Simulation summary

BaAl2Sb2O7 (R32)
functional: r²SCAN
enthalpy of formation: -2.55 eV per atom